DFT results

compound & symmetry & system & theory & remark & local magnetic moment on the Ag atom in charge state 0, within its PAW sphere [μ_B] \\
\hline
BN & F-43m & Ag on B's site & r2SCAN & the spin is unsure; this charge state isn't settled & 0.52 \\